Formula	Symmetry	Case	Functional	Result
MgHgZn2S4	I-42m	-	HSE06 hybrid DFT	calculated minimum vertical gap between the valence and conduction bands 2.69 eV; calculated E_gap with SO coupling 2.67 eV
La₂MoN₃	Immm	(001) surface	r2SCAN meta-GGA	work function 1.75 eV